Crystal  Symmetry  System  Method  Computed band gap E_g [eV]
MgLi2SiS4  I-42m  -  B3LYP  4.85
silicon(IV) chloride  I-43m  at 0.5 GPa  GW (G0W0@HSE06)  9.43
Nb2MnIr2NiAl2  P-4m2  -  BLYP  0.00
In2SSe2  P-3m1  -  HSE12  1.12